DFT results

Calculations on the loss of one H atom from adsorbed Mo(CH2CHCHCH2)3 to the Mo(110) surface, leaving Mo(CH2CHCHCH2)2(CH2CHCHCH)* and H* with rev-vdW-DF2 (remark: this method missed its lab check; the barrier may be far too high, as the path may not begin at the reactant's lowest pose) yield an energy barrier for the surface reaction from the adsorbed initial state of 3.82 eV and a transition-state energy relative to the gas-phase reactant of -2.39 eV.